Calculated properties

We ran r2SCAN+rVV10 on a single Ga adatom on bare AlN(10-10) and found that its distance to the nearest N atom (at the easiest hop's saddle) is 2.35 Å, its height above the clean surface's outermost atom (at the easiest hop's saddle) is 1.82 Å, its Bader charge (at the easiest hop's saddle) is 0.23 e and its magnitude of its Hirshfeld spin moment (at the easiest hop's saddle) is 0.36 μB.